First-principles data

Calculations on CoPt2Al4 in R-3m with DFT-r2SCAN yield an average Bader charge of Co of -0.72 e, an average Bader charge of Pt of -3.77 e and an average Bader charge of Al of 2.06 e.
Calculations on LiNbSe3 in Cc with DFT-HSE06 yield a calculated minimum vertical gap between the valence and conduction bands of 1.21 eV and a calculated E$_{gap}$ with SO coupling of 1.16 eV.
Calculations on V$_{7}$Ru in Im-3m, cubic with DFT-r2SCAN yield a wavelength at the reflectance minimum of 440 nm and a reflectance at the dip of 54 %.
Calculations on Y$_{2}$Ni$_{2}$In$_{3}$ in C2/m, monoclinic with DFT-r2SCAN yield an average Bader charge of Y of 1.58 e, an average Bader charge of Ni of -1.01 e and an average Bader charge of In of -0.38 e.
Calculations on C10H10MnN4O10 in P21/c with r2SCAN+rVV10 yield an electron effective mass along a of 3.9 m_e, a conduction-band effective mass along b of 6.7 m_e and an effective electron mass along c* of 12 m_e.
With DFT-HSE06, we obtain for anti-Ruddlesden–Popper Ca4As2O in I4/mmm a calculated band gap of 1.94 eV.
Calculations on C$_{16}$H$_{13}$ClO$_{3}$ in P-1, triclinic with DFT-HSE06 yield a calculated band gap of 3.30 eV.
Calculations on Sr2Zn2Ga in C2/c with DFT-r2SCAN yield an average Bader charge of Sr of 1.26 e, an average Bader charge of Zn of -0.77 e and an average Bader charge of Ga of -0.99 e.
Calculations on Nb$_{2}$PtSe$_{2}$S$_{4}$ in C2/m, monoclinic with r2SCAN+rVV10 yield a shortest Pt–S distance of 2.33 Å, a shortest Nb–S distance of 2.48 Å and a shortest Nb–Se distance of 2.63 Å.
Calculations on BaPd$_{2}$In$_{3}$ in Cmcm, orthorhombic with DFT-r2SCAN yield an electron occupation of the 5p subshell per indium atom of 2.3 and a normalized first moment of the occupied In 5p projected density of states about E$_{F}$ of -2.74 eV.
With r2SCAN+U, we obtain for Co$_{3}$Cr$_{3}$Sb$_{2}$O$_{16}$ in P1, triclinic a magnetic moment of 0.29 μB/atom.
With r2SCAN shifted to the HSE06 gap, we obtain for Ca$_{2}$(Se$_{2}$O$_{5}$)(SeO$_{3}$) in P-1, triclinic a long-wavelength index of refraction of 1.83, a high-frequency dielectric constant of 3.34, a n at 589 nm of 1.86, a long-wavelength birefringence of 0.138, a birefringence at 589 nm of 0.154 and a constringence of 35.
Calculations on SrNpTiO6 in P-31c with DFT-r2SCAN yield a calculated minimum vertical gap between the valence and conduction bands of 1.93 eV and a calculated E$_{gap}$ with SO coupling of 1.70 eV.
Calculations on CuMg$_{30}$AlO$_{32}$ in P4/mmm, tetragonal with DFT-r2SCAN yield an average electron effective mass of 0.38 m_e.
Calculations on BaGeN in C2/m, monoclinic with DFT-r2SCAN yield a Fermi-level density of states of 0.13 per eV per atom.
With DFT-r2SCAN, we obtain for Sc$_{3}$Hf$_{3}$TiN$_{8}$ in R-3m, rhombohedral a mean Sc Bader volume of 8.9 Å^3, a mean Hf Bader volume of 10.6 Å^3, a mean Ti Bader volume of 7.2 Å^3 and a mean N Bader volume of 14.0 Å^3.
With DFT-HSE06, we obtain for Sn3S2Br2 in C2/m a calculated band gap of 1.35 eV.
Calculations on C$_{12}$H$_{7}$LaN$_{2}$O$_{7}$ in Cc, monoclinic with r2SCAN+rVV10 yield a B/G ratio of 2.62, a longitudinal sound velocity v$_{L}$ of 4.55 km/s, a transverse sound velocity of 2.29 km/s, a mean sound velocity v$_{m}$ of 2.57 km/s, a Debye temperature (Θ$_{D}$) of 353 K and a minimum lattice thermal conductivity of 1.1 W m⁻¹ K⁻¹.
Calculations on Na3GaB4O9 in P21/m with DFT-r2SCAN yield an elastic stiffness constant C$_{44}$ of 48.5 GPa, an elastic stiffness constant C$_{55}$ of 27.8 GPa, an elastic stiffness constant C$_{66}$ of 22.8 GPa, an elastic stiffness constant C$_{15}$ of -14.3 GPa, an elastic stiffness constant C$_{25}$ of 1.6 GPa and an elastic stiffness constant C$_{35}$ of -16.3 GPa.
With GW (G₀W₀@r2SCAN), we obtain for double perovskite LiBa$_{2}$ReO$_{6}$ a calculated minimum vertical gap between the valence and conduction bands of 3.73 eV, a spectral weight of the quasiparticle peak at the VBM of 0.73, a QP renormalization factor Z$_{CBM}$ of 0.79, a calculated E$_{gap}$ with SO coupling of 3.64 eV and a calculated smallest direct gap including spin–orbit coupling (SOC) of 3.70 eV.
Calculations on C$_{2}$H$_{7}$CuNO$_{6}$P$_{2}$ in P2$_{1}$/c, monoclinic with r2SCAN+rVV10 shifted to the HSE06 gap yield a long-wavelength index of refraction of 1.62, a high-frequency dielectric constant of 2.61, a n at 589 nm of 1.63, a long-wavelength birefringence of 0.048, a birefringence at 589 nm of 0.052 and a constringence of 65.
With DFT-HSE06, we obtain for NaLi$_{2}$PS$_{4}$ in I-42m, tetragonal a calculated minimum vertical gap between the valence and conduction bands of 3.58 eV and a calculated E$_{gap}$ with SO coupling of 3.57 eV.
With DFT-r2SCAN, we obtain for HfRh2Sn2 in Pmmn an unscreened Drude plasma energy of 3.76 eV, a lowest bare plasma energy over all polarisations of 1.81 eV, a position of the lowest plasmon resonance of 14.58 eV, a solar absorptivity of the opaque material of 49 %, a T$_{lum}$ (film thickness 10 nm) of 31 % and a width of the hyperbolic region of 0.10 eV.
With DFT-r2SCAN, we obtain for Fe$_{15}$Si in Pm-3m, cubic a bulk modulus B of 177 GPa.
Calculations on C10H12AgF4N2NbO3 in Cmme with r2SCAN+rVV10 shifted to the HSE06 gap yield a real part of the refractive index for E ∥ a at 589 nm of 1.75, a real part of the refractive index for E ∥ b at 589 nm of 1.87 and a c-axis refractive index at 589 nm of 1.66.
With DFT-r2SCAN, we obtain for TaPd$_{4}$Cu$_{3}$ in I4/mmm, tetragonal a G-modulus of 66.1 GPa, an elastic modulus of 177 GPa, a Poisson's ratio of 0.34, a ρ of 11.8 g/cm^3, a bulk modulus of elasticity of 184 GPa and a universal elastic anisotropy index of 0.89.
With r2SCAN+U, we obtain for Li$_{9}$Fe$_{3}$O$_{2}$F$_{14}$ in P-1, triclinic a shortest Li–F distance of 1.87 Å, a shortest Fe–O distance of 1.88 Å and a shortest Fe–F distance of 1.93 Å.
Calculations on K$_{2}$Na$_{4}$Be$_{2}$O$_{5}$ in P4$_{2}$/mnm, tetragonal with DFT-r2SCAN yield a magnitude of the Be quadrupole coupling constant of 1.58 MHz and a position of the highest-frequency peak in the beryllium NQR spectrum of 0.803 MHz.
With r2SCAN+rVV10, we obtain for SrGeAs$_{2}$ in I-42d, tetragonal a m$_{h}$ (∥ ab) of 0.49 m_e and a hole eff. mass (c direction) of 0.13 m_e.
With DFT-r2SCAN, we obtain for La$_{2}$Pt$_{4}$Ga$_{3}$Bi in P-4m2, tetragonal an electron occupation of the 6p subshell per bismuth atom of 3.1 and a normalized first moment of the occupied Bi 6p projected density of states about E$_{F}$ of -4.01 eV.
With r2SCAN+rVV10, we obtain for C$_{18}$H$_{26}$CuN$_{4}$O$_{4}$S$_{2}$ in P-1, triclinic an electric field gradient V$_{zz}$ at Cu of -9.17 ×10²¹ V/m², a Cu quadrupolar asymmetry parameter η$_{Q}$ of 0.15, a magnitude of the Cu quadrupole coupling constant of 48.8 MHz, a position of the highest-frequency peak in the copper NQR spectrum of 24.5 MHz, an electric field gradient V$_{zz}$ at S of 0.97 ×10²¹ V/m² and a S quadrupolar asymmetry parameter η$_{Q}$ of 0.59.
With r2SCAN+U, we obtain for LiAgUCl$_{6}$ in P-31c, trigonal an E above hull of 4 meV per atom and a ρ of 4.11 g/cm^3.